Calculated properties

compound, space group, system, functional, remark, work function φ [eV], measured
Cu4Pd5W, P4/mmm, "(110) facet, 7.9 Å film", SOGGA, -, 4.89, -
CaNi2Ga, P63/mmc, "(11-20) surface, 10.2 Å film", r2SCAN+rVV10, -, 3.93, -
BiPd4Pt, -, "thin (010)-oriented layer, about 8 Å thick (on the ordered crystal's own axes), with Ni for the outermost Pd", DFT (PBEsol), -, 4.64, -
Cu4ScLa, P6/mmm, "(10-10) facet, 14.6 Å film", r2SCAN+rVV10, -, 4.03, -
CoTa2Si2, C2/m, "(100) facet, 16.8 Å film", HSE06 hybrid DFT, -, 4.30, -
Co3RhIr2, P3m1, "(11-20) facet, 6.6 Å film", DFT (PBEsol), -, 4.65, -
V8Sn, I4/mmm, "(101) surface, 11.5 Å film", r2SCAN+SOC, -, 3.65, -
SnCo3Nb2, -, "thin (10-10)-oriented layer, about 9 Å thick (on the ordered crystal's own axes), with Ni for the outermost Co", HSE03+SOC, -, 4.26, -
TiNiGa, P-62m, "(10-10) surface, 11.6 Å film", DFT (PBEsol), -, 4.33, -
fcc Ir, Fm-3m, "(311) surface, 10.4 Å film", v2-sregTM, -, 5.32, "Ir (fcc, Fm-3m): work function = 5.03 eV (thermal work function)"
InPdBa, C2/m, "(110) facet, 8.8 Å film", r2SCAN+rVV10, -, 3.55, -
Nb2ZrC2, Immm, "(100) facet, 8.1 Å film", HSEsol, -, 3.41, -
ZnHfMg, P4/nmm, "(100) facet, 9.6 Å film", HSE06 hybrid DFT, -, 3.44, -
ordered W0.75Mo0.25C, Imm2, "(100) facet, 7.2 Å film", DFT (PBEsol), -, 4.63, -
Rh2EuGe2, I4/mmm, "(100) facet, 6.2 Å film", r2SCAN meta-GGA, -, 3.99, -
AlIn2Te4, I-42m, "(101) facet, 11.3 Å film", DFT (PBEsol), -, 4.64, -
Sn2Ga3PtCa3, P-62m, "(10-10) facet, 6.2 Å film", HSE06 hybrid DFT, -, 3.64, -
HfNb2Si2, P4/mbm, "(100) surface, 10.2 Å film", MS0, -, 4.05, -
HgSn5Se6, C2/m, "(010) facet, 18.8 Å film", r2SCAN meta-GGA, -, 4.45, -
Ba2ZnSn, Fm-3m, "(110) surface, 8.7 Å film", DFT-LDA, doubtful, 3.06, -
Zr3Ti2N5, Immm, "(010) surface, 4.4 Å film", r2SCAN meta-GGA, -, 2.67, -
BaSr4Ca8, C2/m, "(001) surface, 16.4 Å film", HSE06 hybrid DFT, -, 2.54, -
Ba5Mg, C2/m, "(100) surface, 20.5 Å film", r2SCAN meta-GGA, -, 2.37, -
PdRhSe3, R-3, "(10-10) surface, 7.3 Å film", r2SCAN+SOC, -, 5.21, -